Relaxed structures from a DFT study of Zr on Si's site at the 90° Shockley partial in Si (Fd-3m)

They can include metastable forms and reference structures, such as a clean host or a free molecule. Learned potentials proposed many of the starting structures, and made any amorphous part.

The defect in the dipole's cell (Si575Zr, charge +1, net moment 0.6 μB), relaxed in r2SCAN:
576
Lattice="18.8602 -18.9094 0.0129 21.0645 18.9094 -0.0214 0 0 15.3992" pbc="T T T"
Si 21.823 -15.35 0.011
Si 21.732 -12.992 0.01
Si 23.919 -12.164 0.014
Si 17.252 -9.85 0.008
Si 23.896 -9.822 0.016
Si 19.48 -9.063 0.012
Si 19.515 -6.7 0.018
Si 26.127 -6.703 0.02
Si 8.262 -5.882 0.003
Si 15.07 -5.901 0.006
Si 21.743 -5.911 0.021
Si 28.343 -5.949 0.047
Si 21.845 -3.551 0.029
Si 15.17 -3.534 0.009
Si 3.68 -2.757 0.009
Si 17.445 -2.761 0.015
Si 24.078 -2.766 0.031
Si 17.742 -0.411 0.024
Si 24.342 -0.412 0.018
Si 1.075 0.395 0.007
Si 19.982 0.393 0.013
Si 20.26 2.743 0.017
Si 26.981 2.698 -0.006
Si 7.337 2.79 0
Si 13.745 2.891 0.022
Si 22.507 3.543 0.019
Si 29.305 3.453 0.018
Si 15.955 3.599 0.016
Si 29.351 5.849 0.004
Si 16.017 5.934 0.017
Si 22.617 5.902 0.01
Si 11.645 6.737 -0.009
Si 18.228 6.702 0.009
Si 24.859 6.682 0.012
Si 18.251 9.048 0.007
Si 24.893 9.049 0.002
Si 11.642 9.06 0.002
Si 13.852 9.81 0.036
Si 20.458 9.845 -0.002
Si 27.126 9.835 0.007
Si 20.424 12.202 -0.01
Si 27.104 12.21 -0.007
Si 22.633 12.993 -0.013
Si 28.389 -3.608 0.079
Si 30.591 -2.855 0.142
Si 3.342 -0.398 0.069
Si 7.628 0.427 0.067
Si 13.832 12.14 0.071
Si 13.352 0.609 0.27
Si 31.234 -0.678 0.87
Si 11.136 0.614 1.258
Si 33.425 -0.63 1.69
Si 11.723 -3.426 1.805
Si 37.625 0.384 1.823
Si 10.576 2.865 1.763
Si 16.295 -16.158 1.905
Si 18.503 -15.356 1.923
Si 18.409 -12.997 1.926
Si 25.021 -12.959 1.925
Si 13.888 -12.266 1.921
Si 20.619 -12.206 1.932
Si 13.888 -9.871 1.92
Si 20.592 -9.848 1.935
Si 27.187 -9.82 1.919
Si 16.128 -9.07 1.935
Si 29.407 -9.1 1.941
Si 9.432 -9.042 1.932
Si 22.801 -9.048 1.941
Si 16.164 -6.693 1.942
Si 22.832 -6.697 1.946
Si 9.437 -6.637 1.922
Si 18.411 -5.915 1.945
Si 25.048 -5.917 1.945
Si 11.69 -5.825 1.865
Si 4.834 -3.533 1.938
Si 33.764 -2.931 1.92
Si 7.059 -2.705 1.95
Si 14.061 -2.703 1.914
Si 23.265 0.395 1.94
Si 16.969 2.75 1.946
Si 23.608 2.741 1.939
Si 4.071 2.761 1.925
Si 32.721 3.362 1.896
Si 19.195 3.539 1.946
Si 6.224 3.607 1.903
Si 12.711 3.726 1.927
Si 32.713 5.785 1.901
Si 19.3 5.894 1.936
Si 25.983 5.876 1.93
Si 12.734 6.034 1.939
Si 14.951 6.729 1.943
Si 21.522 6.693 1.935
Si 8.341 6.766 1.869
Si 28.267 9.036 1.928
Si 21.557 9.054 1.926
Si 17.155 9.838 1.929
Si 23.781 9.845 1.925
Si 17.12 12.182 1.92
Si 23.757 12.212 1.916
Si 19.308 12.99 1.91
Si 25.98 13.01 1.918
Si 19.204 15.344 1.89
Si 21.39 16.145 1.895
Si 21.027 18.499 1.872
Si 29.405 -6.781 1.958
Si 31.597 -6.009 2.026
Si 18.516 -3.551 1.954
Si 25.136 -3.565 1.957
Si 20.765 -2.76 1.954
Si 27.353 -2.799 1.995
Si 14.534 -0.375 2.017
Si 21.013 -0.407 1.954
Si 27.595 -0.443 1.957
Si 4.476 0.414 1.986
Si 16.755 0.395 1.976
Si 30.383 2.603 2.003
Si 25.9 3.501 1.952
Si 28.244 6.635 1.951
Si 14.956 9.055 1.955
Si 31.571 -3.676 2.093
Si 6.789 -0.339 2.101
Si 29.818 0.28 2.414
Si 11.236 -0.343 3.465
Si 34.303 0.346 3.676
Si 9.467 3.683 3.698
Si 19.632 -16.149 3.847
Si 15.061 -13.012 3.842
Si 12.776 -9.035 3.838
Si 12.794 -6.635 3.821
Si 8.312 -3.388 3.848
Si 3.653 -2.761 3.848
Si 10.662 -2.65 3.753
Si 3.313 -0.404 3.842
Si 36.592 -0.419 3.761
Si 1.07 0.4 3.8
Si 33.984 2.704 3.801
Si 13.684 2.78 3.834
Si 36.207 3.531 3.81
Si 9.448 6.007 3.771
Si 31.607 6.629 3.835
Si 18.24 9.031 3.849
Si 24.911 9.062 3.845
Si 20.446 9.837 3.848
Si 27.151 9.862 3.846
Si 20.414 12.195 3.835
Si 27.148 12.255 3.837
Si 22.62 12.988 3.834
Si 22.517 15.346 3.821
Si 18.113 16.14 3.822
Si 21.823 -15.346 3.859
Si 21.727 -12.994 3.857
Si 17.284 -12.216 3.851
Si 23.921 -12.197 3.859
Si 10.547 -9.874 3.85
Si 17.261 -9.851 3.855
Si 23.888 -9.853 3.863
Si 19.486 -9.064 3.86
Si 26.088 -9.072 3.851
Si 19.522 -6.703 3.865
Si 26.094 -6.743 3.87
Si 28.309 -6.041 3.877
Si 15.056 -5.874 3.865
Si 21.747 -5.909 3.871
Si 8.325 -5.803 3.856
Si 28.329 -3.732 3.904
Si 21.852 -3.552 3.874
Si 34.828 -3.633 3.872
Si 15.13 -3.497 3.876
Si 24.079 -2.763 3.88
Si 17.424 -2.748 3.882
Si 17.721 -0.398 3.946
Si 24.299 -0.408 3.868
Si 13.433 0.423 3.909
Si 19.989 0.392 3.915
Si 26.519 0.367 3.858
Si 20.273 2.743 3.87
Si 26.983 2.697 3.899
Si 7.292 2.894 3.855
Si 15.902 3.546 3.866
Si 22.522 3.539 3.868
Si 29.357 5.816 3.894
Si 15.994 5.897 3.867
Si 22.629 5.904 3.857
Si 18.209 6.68 3.857
Si 24.874 6.685 3.854
Si 11.642 6.769 3.861
Si 11.639 9.089 3.872
Si 13.858 9.812 3.883
Si 13.844 12.136 3.914
Si 16.028 12.938 3.86
Si 30.464 -2.87 4.042
Si 29.317 3.413 3.954
Si 7.702 0.604 4.117
Si 29.871 -0.638 4.619
Si 9.905 0.606 5.122
Si 27.685 -0.615 5.623
Si 10.443 2.85 5.631
Si 11.711 -3.436 5.738
Si 33.426 -0.442 5.676
Si 37.724 0.4 5.672
Si 8.354 6.748 5.721
Si 19.224 15.34 5.747
Si 21.116 18.51 5.721
Si 16.298 -16.154 5.763
Si 18.506 -15.356 5.776
Si 18.41 -12.997 5.78
Si 25.019 -12.944 5.798
Si 13.941 -12.206 5.768
Si 20.62 -12.209 5.785
Si 20.587 -9.853 5.788
Si 13.916 -9.83 5.762
Si 27.194 -9.828 5.772
Si 22.795 -9.062 5.788
Si 29.401 -9.065 5.807
Si 9.431 -9.047 5.777
Si 16.152 -9.049 5.778
Si 16.184 -6.681 5.78
Si 22.819 -6.715 5.797
Si 29.401 -6.742 5.823
Si 9.435 -6.646 5.777
Si 18.43 -5.907 5.79
Si 25.03 -5.946 5.798
Si 11.683 -5.833 5.759
Si 25.092 -3.612 5.812
Si 4.816 -3.543 5.765
Si 18.541 -3.548 5.794
Si 27.299 -2.902 5.815
Si 20.793 -2.753 5.805
Si 33.711 -2.805 5.765
Si 7.028 -2.706 5.762
Si 14.02 -2.699 5.823
Si 21.089 -0.405 5.825
Si 4.304 0.406 5.8
Si 23.338 0.397 5.831
Si 16.953 2.743 5.794
Si 23.608 2.749 5.8
Si 4.071 2.772 5.773
Si 19.188 3.533 5.789
Si 25.88 3.523 5.806
Si 32.86 3.512 5.76
Si 6.231 3.629 5.798
Si 12.657 3.582 5.761
Si 12.701 5.928 5.772
Si 19.296 5.892 5.781
Si 25.976 5.891 5.786
Si 32.784 5.884 5.756
Si 14.916 6.689 5.79
Si 21.521 6.688 5.779
Si 28.232 6.66 5.794
Si 14.939 9.029 5.803
Si 21.556 9.049 5.77
Si 28.26 9.05 5.774
Si 17.15 9.803 5.776
Si 23.779 9.837 5.767
Si 17.131 12.143 5.767
Si 23.751 12.204 5.757
Si 19.312 12.982 5.762
Si 25.97 13.003 5.755
Si 21.411 16.146 5.751
Si 31.608 -6.007 5.85
Si 31.585 -3.685 5.907
Si 6.518 -0.372 5.871
Si 16.589 0.402 5.865
Si 30.639 2.682 5.864
Si 14.265 -0.338 5.956
Si 31.26 0.383 6.165
Si 9.808 -0.373 7.308
Si 34.546 0.373 7.545
Si 10.41 -2.68 7.594
Si 36.747 -0.412 7.62
Si 9.462 3.675 7.59
Si 9.439 5.999 7.648
Si 19.637 -16.148 7.704
Si 21.827 -15.347 7.712
Si 15.072 -12.994 7.699
Si 21.736 -12.988 7.711
Si 17.293 -12.201 7.707
Si 23.923 -12.159 7.715
Si 10.551 -9.859 7.704
Si 17.265 -9.835 7.709
Si 23.902 -9.816 7.716
Si 19.491 -9.051 7.714
Si 12.787 -9.05 7.689
Si 26.11 -9.033 7.698
Si 12.817 -6.665 7.671
Si 19.527 -6.689 7.721
Si 26.138 -6.692 7.721
Si 8.26 -5.879 7.699
Si 15.074 -5.896 7.707
Si 21.757 -5.899 7.725
Si 28.352 -5.923 7.748
Si 34.825 -3.646 7.658
Si 8.185 -3.507 7.691
Si 15.173 -3.53 7.71
Si 21.87 -3.539 7.735
Si 3.684 -2.756 7.708
Si 17.448 -2.758 7.718
Si 24.109 -2.749 7.74
Si 17.751 -0.41 7.73
Si 24.505 -0.41 7.708
Si 26.849 0.332 7.673
Si 1.09 0.399 7.709
Si 19.995 0.393 7.724
Si 20.262 2.744 7.717
Si 27.04 2.697 7.693
Si 34.019 2.705 7.684
Si 7.335 2.791 7.699
Si 13.742 2.89 7.722
Si 29.346 3.435 7.733
Si 22.508 3.542 7.718
Si 36.227 3.549 7.682
Si 15.952 3.6 7.715
Si 29.367 5.835 7.706
Si 16.016 5.935 7.715
Si 22.617 5.902 7.707
Si 31.613 6.65 7.681
Si 11.644 6.743 7.693
Si 18.228 6.699 7.707
Si 24.858 6.683 7.705
Si 18.254 9.044 7.703
Si 11.642 9.068 7.706
Si 24.892 9.051 7.697
Si 13.854 9.818 7.729
Si 20.459 9.845 7.696
Si 27.122 9.847 7.691
Si 20.428 12.201 7.687
Si 27.101 12.218 7.684
Si 16.032 12.929 7.678
Si 22.635 12.994 7.686
Si 22.541 15.354 7.678
Si 18.117 16.131 7.666
Si 28.408 -3.576 7.769
Si 3.351 -0.396 7.768
Si 7.62 0.427 7.764
Si 13.837 12.149 7.759
Si 30.625 -2.846 7.873
Si 13.346 0.608 7.969
Si 31.203 -0.598 8.33
Si 11.13 0.614 8.957
Si 33.405 -0.62 9.305
Si 11.722 -3.422 9.504
Si 10.574 2.865 9.463
Si 16.319 -16.149 9.621
Si 18.521 -15.346 9.63
Si 18.42 -12.987 9.631
Si 25.024 -12.956 9.626
Si 13.901 -12.247 9.623
Si 20.629 -12.196 9.634
Si 13.897 -9.857 9.621
Si 20.602 -9.838 9.636
Si 27.191 -9.813 9.62
Si 16.136 -9.06 9.635
Si 29.407 -9.081 9.644
Si 9.431 -9.031 9.627
Si 22.812 -9.036 9.643
Si 16.172 -6.684 9.643
Si 22.851 -6.683 9.649
Si 9.437 -6.629 9.62
Si 18.419 -5.907 9.645
Si 25.069 -5.895 9.649
Si 11.69 -5.821 9.564
Si 4.835 -3.533 9.639
Si 33.777 -2.913 9.601
Si 14.06 -2.702 9.613
Si 21.071 -0.401 9.645
Si 23.352 0.389 9.616
Si 37.715 0.401 9.578
Si 23.621 2.743 9.631
Si 4.072 2.763 9.627
Si 16.967 2.752 9.644
Si 32.746 3.402 9.605
Si 19.194 3.541 9.643
Si 25.906 3.501 9.623
Si 6.225 3.61 9.604
Si 12.71 3.726 9.626
Si 32.73 5.814 9.6
Si 19.299 5.896 9.634
Si 25.983 5.88 9.619
Si 12.733 6.034 9.637
Si 14.95 6.731 9.64
Si 21.521 6.695 9.631
Si 28.231 6.68 9.613
Si 8.343 6.772 9.57
Si 14.957 9.058 9.65
Si 21.558 9.056 9.625
Si 28.258 9.064 9.61
Si 17.159 9.831 9.624
Si 23.781 9.846 9.622
Si 17.128 12.171 9.613
Si 23.758 12.212 9.615
Si 19.316 12.982 9.612
Si 25.981 13.01 9.616
Si 19.217 15.335 9.595
Si 21.403 16.142 9.6
Si 21.085 18.501 9.602
Si 29.41 -6.756 9.663
Si 31.611 -6.014 9.721
Si 18.527 -3.543 9.654
Si 25.178 -3.541 9.664
Si 20.78 -2.752 9.652
Si 27.404 -2.761 9.707
Si 7.059 -2.705 9.65
Si 14.531 -0.374 9.715
Si 27.782 -0.419 9.727
Si 4.477 0.415 9.691
Si 16.75 0.398 9.672
Si 30.417 2.662 9.713
Si 31.604 -3.692 9.802
Si 6.789 -0.339 9.802
Si 30.045 0.337 10.109
Si 11.234 -0.343 11.164
Si 34.269 0.307 11.331
Si 36.578 -0.424 11.447
Si 9.467 3.683 11.398
Si 15.057 -13.017 11.543
Si 10.55 -9.858 11.548
Si 12.778 -9.026 11.537
Si 12.795 -6.628 11.52
Si 34.838 -3.651 11.544
Si 8.312 -3.387 11.549
Si 10.661 -2.65 11.453
Si 1.094 0.403 11.53
Si 33.978 2.677 11.498
Si 13.684 2.78 11.532
Si 36.199 3.523 11.515
Si 9.449 6.007 11.47
Si 24.872 6.688 11.545
Si 31.604 6.652 11.525
Si 24.91 9.064 11.543
Si 20.448 9.834 11.549
Si 27.148 9.866 11.544
Si 20.417 12.191 11.54
Si 27.147 12.257 11.538
Si 16.035 12.925 11.547
Si 22.623 12.984 11.538
Si 22.519 15.342 11.528
Si 18.118 16.139 11.517
Si 19.642 -16.145 11.556
Si 21.83 -15.34 11.563
Si 21.735 -12.986 11.56
Si 17.282 -12.217 11.553
Si 23.93 -12.184 11.56
Si 17.261 -9.851 11.555
Si 23.903 -9.835 11.563
Si 19.488 -9.061 11.56
Si 26.106 -9.044 11.551
Si 19.527 -6.699 11.564
Si 26.13 -6.706 11.573
Si 28.347 -5.964 11.587
Si 15.057 -5.87 11.564
Si 21.754 -5.902 11.569
Si 8.324 -5.802 11.556
Si 28.412 -3.63 11.622
Si 15.131 -3.494 11.574
Si 21.867 -3.544 11.572
Si 3.656 -2.765 11.554
Si 24.099 -2.75 11.578
Si 17.425 -2.745 11.577
Si 3.328 -0.406 11.559
Si 17.726 -0.396 11.633
Si 24.37 -0.397 11.568
Si 13.431 0.423 11.607
Si 19.997 0.393 11.59
Si 26.617 0.381 11.584
Si 20.273 2.745 11.566
Si 26.985 2.729 11.581
Si 7.292 2.893 11.555
Si 15.902 3.549 11.564
Si 22.522 3.541 11.555
Si 29.271 3.547 11.582
Si 15.994 5.9 11.565
Si 22.628 5.905 11.552
Si 29.333 5.907 11.552
Si 18.21 6.681 11.557
Si 11.642 6.77 11.559
Si 18.241 9.03 11.55
Si 11.64 9.089 11.569
Si 13.86 9.808 11.582
Si 13.847 12.129 11.613
Si 30.581 -2.794 11.747
Si 7.702 0.603 11.819
Si 30.747 -0.468 12.318
Si 9.905 0.606 12.824
Si 33.143 -0.565 13.177
Si 10.444 2.85 13.33
Si 11.712 -3.435 13.438
Si 33.721 -2.846 13.435
Si 37.682 0.387 13.371
Si 30.538 2.763 13.408
Si 32.813 3.479 13.438
Si 32.759 5.861 13.443
Si 8.354 6.746 13.42
Si 19.215 15.339 13.448
Si 21.091 18.506 13.427
Si 16.287 -16.164 13.462
Si 18.497 -15.362 13.478
Si 18.405 -13.002 13.48
Si 25.019 -12.945 13.498
Si 13.92 -12.221 13.464
Si 20.616 -12.211 13.485
Si 20.585 -9.855 13.487
Si 13.907 -9.841 13.46
Si 27.193 -9.83 13.47
Si 16.144 -9.056 13.477
Si 22.794 -9.062 13.486
Si 29.398 -9.071 13.503
Si 9.43 -9.045 13.478
Si 16.179 -6.687 13.479
Si 22.819 -6.716 13.495
Si 29.398 -6.75 13.52
Si 9.435 -6.644 13.478
Si 18.425 -5.911 13.486
Si 25.03 -5.945 13.496
Si 11.683 -5.832 13.459
Si 18.535 -3.552 13.489
Si 25.099 -3.612 13.507
Si 4.818 -3.549 13.471
Si 27.308 -2.894 13.537
Si 20.786 -2.756 13.495
Si 7.029 -2.708 13.465
Si 14.02 -2.698 13.522
Si 27.626 -0.606 13.451
Si 21.069 -0.406 13.505
Si 4.314 0.407 13.511
Si 23.308 0.405 13.489
Si 16.955 2.745 13.492
Si 4.074 2.772 13.476
Si 23.595 2.755 13.493
Si 19.189 3.534 13.486
Si 25.865 3.535 13.485
Si 6.233 3.629 13.498
Si 12.658 3.581 13.46
Si 12.702 5.926 13.47
Si 19.297 5.893 13.482
Si 25.967 5.902 13.484
Si 14.917 6.689 13.491
Si 21.523 6.686 13.478
Si 28.219 6.677 13.486
Si 14.939 9.028 13.505
Si 21.557 9.048 13.473
Si 28.256 9.061 13.479
Si 17.149 9.804 13.477
Si 23.781 9.835 13.469
Si 17.127 12.144 13.467
Si 23.752 12.2 13.461
Si 19.309 12.981 13.463
Si 25.973 12.996 13.461
Si 21.403 16.143 13.452
Si 31.606 -6.036 13.559
Si 31.599 -3.725 13.606
Si 6.524 -0.374 13.577
Si 16.59 0.403 13.556
Si 14.267 -0.337 13.652
Zr 29.679 0.594 14.577
Si 9.814 -0.374 15.009
Si 34.284 0.302 15.124
Si 10.411 -2.681 15.295
Si 36.579 -0.42 15.256
Si 9.463 3.674 15.29
Si 9.439 5.997 15.347
Si 19.632 -16.152 15.402
Si 15.046 -13.021 15.393
Si 17.272 -12.219 15.404
Si 10.546 -9.87 15.403
Si 12.782 -9.058 15.388
Si 26.105 -9.043 15.396
Si 12.814 -6.671 15.37
Si 34.811 -3.648 15.361
Si 8.187 -3.509 15.392
Si 26.608 0.34 15.379
Si 33.955 2.66 15.356
Si 36.179 3.516 15.369
Si 31.608 6.633 15.378
Si 16.022 12.927 15.38
Si 22.535 15.353 15.378
Si 18.095 16.139 15.359
